We ran HISS on substitutional N on an O site near the amorphous SiO2/amorphous InGaZnO4 interface (z = 6.3 Å into amorphous InGaZnO4, with z = 0 at interface 2) (remark: one site in one model; a metastable level in HSE06; the glass itself may hold the carrier; includes a wider rearrangement of the stack; the same calculation in HSE06 missed its lab check) and found that its +2/+1 trap level above the valence band edge of amorphous InGaZnO4 is 2.96 eV.